At the r²SCAN+rVV10 level, the reaction [C2H5O]* + MoCl5 → Cl* + [C2H5O]MoCl4 at a full inhibitor layer of ethanol (bound by EtOH → C2H5O* + H*; 5.1 per nm²) on bare TiSi2(001) in the C54 phase (supercell area of 1.57 nm²) (remark: an unconfirmed saddle; the slab has a lower form) shows a partial charge of the reacting Ti atom at the transition state from Bader analysis of 1.43 e, a partial charge of the reacting O atom at the transition state from Bader analysis of -1.08 e, a partial charge of the reacting Mo atom at the transition state from Bader analysis of 2.04 e and a partial charge of the reacting Cl atom at the transition state from Bader analysis of -0.60 e. At the r²SCAN+rVV10 level, the reaction C2H6ClSi* → CH3* + CH3ClSi* at a full inhibitor layer of dichlorodimethylsilane (bound by SiMe2Cl2 → SiC2H6Cl* + Cl*; 1.7 per nm²) on bare TiN(100) slab (supercell area of 1.78 nm²) shows a partial charge of the reacting Ti atom at the transition state from Bader analysis of 1.83 e, a partial charge of the reacting Si atom at the transition state from Bader analysis of 2.06 e and a partial charge of the reacting C atom at the transition state from Bader analysis of -0.52 e.